Computed values

Crystal  Symmetry  Case  Functional  Electron affinity (EA) [eV]
YAl7N8  Cm  (001) surface, ending in Al2N over N, from the bulk band edges  r2SCAN  2.41
Ba<sub>2</sub>AlSbO<sub>6</sub> (111)  Fm-3m  a half-occupied layer of Al termination above BaO<sub>3</sub>, from the bulk band edges  HSE06  1.95
schafarzikite-type MnSb<sub>2</sub>O<sub>4</sub> (210)  -  a half-occupied layer of Mn termination above SbO<sub>2</sub>, from the bulk band edges  r2SCAN+U  2.79
Cs<sub>4</sub>MnAs<sub>2</sub>S<sub>8</sub> (-111)  P-1  S termination above 2 Cs, from the bulk band edges  HSE06  2.14
SnTe2S6  C2/m  (20-1) surface, ending in 2 S over S, from the bulk band edges  HSE06  5.06
La<sub>2</sub>AgF<sub>8</sub> (lanthanum silver fluoride)  C2/m  (110) surface plane, F termination above LaF, from the bulk band edges  HSE06  5.50
CsCu<sub>2</sub>Br<sub>3</sub> (cesium copper bromide)  Cmcm  (131) surface plane, Cu termination above Br, from the bulk band edges  r2SCAN+rVV10  2.85
Mg2ZnN2  I4/mmm  (211) surface, ending in Mg over N, from the bulk band edges  HSE06  3.17
CsLa<sub>2</sub>CuSe<sub>4</sub> (cesium lanthanum copper selenide)  Cmcm  (001) surface plane, CsCuSe termination above Se, from the bulk band edges  HSE06  2.86
Ag<sub>2</sub>CdSiTeS<sub>3</sub> (110)  Cm  a half-occupied layer of Cd termination above S, from the bulk band edges  HSE06  4.36
distorted perovskite strontium hafnium sulfide (010)  -  S termination above Hf, from the bulk band edges  r2SCAN  4.81
chalcopyrite GaAlP<sub>2</sub> (101)  -  a half-occupied layer of P termination above Ga, P and Al, from the bulk band edges  r2SCAN  3.33